{"formula": "tetragonal LuPb2", "sg": "I4/mmm", "case": "(001)-oriented surface, film 11.0 angstroms in thickness", "xc": "HSE06", "remark": "doubtful", "DOS within ~0.2 eV of E_F [states/eV per atom]": 0.520}